Calculated properties

Within rev-vdW-DF2, SiH2CH2CHCH2 adsorbed on Ni-terminated δ-Ni2Si(100) (axes b < a < c) is found to have a longest Si-H bond length within the adsorbate of 1.66 Å.
Within rev-vdW-DF2, SiH3N(CH3)2 adsorbate on the silicon-terminated (111) face of TiSi2 in the C54 structure (remark: some starts fell apart, so it may be short-lived) is found to have a longest Si-H bond length within the adsorbate of 1.75 Å.